First-principles data

| Compound | Symmetry | System | Theory | Remark | Result |
|---|---|---|---|---|---|
| wurtzite AlN | P63mc | Sc on Al's site next to Zr on Al's site, charge -1, spin 1, about Cs symmetry, nucleus: Zr with 5 N at 2.09 to 2.71 Å, part of the defect and with the most spin | HSE | not checked against measurements | quadrupole interaction constant eQV_zz/h for zirconium-91 -29.1 MHz; ηQ 0.59 |
| quartz (SiO2) | P3221 | B-Zr pair (B_Si–Zr_Si), charge 0, spin 1/2, about C1 symmetry, nucleus: Zr with 5 O at 1.91 to 2.84 Å, part of the defect, 2.06 Å from the atom with the most spin | DD-PBE0 on HSE06 geometries | - | quadrupole interaction constant eQV_zz/h for zirconium-91 34.2 MHz; atomic spin population (Voronoi partitioning) 0.001 electrons |
| monoclinic ZrO2 | - | Al-N pair (Al_Zr–N_O), charge +3, spin 1/2, on the O site with 3 Zr at a mean 2.09 Å, about C1 symmetry, nucleus: Zr with 7 O at 2.03 to 2.40 Å, 3.38 Å from the atom with the most spin | HSE | - | quadrupole interaction constant eQV_zz/h for zirconium-91 -40.8 MHz; ηQ 0.60; atomic spin population (Voronoi partitioning) 0.005 electrons; s-projected spin magnetization within the atom's PAW sphere 0.001 electrons; d-orbital spin population in the atom's PAW sphere 0.002 electrons |
| zircon-type ZrSiO4 | - | La-vacancy pair (La_Zr–V_O), charge 0, spin 1/2, about Cs symmetry, nucleus: Zr with 8 O at 2.10 to 2.28 Å, 3.64 Å from the atom with the most spin | DD-PBE0 on HSE06 geometries | this charge is never the stable one | quadrupole interaction constant eQV_zz/h for zirconium-91 24.3 MHz; atomic spin population (Voronoi partitioning) 0.010 electrons |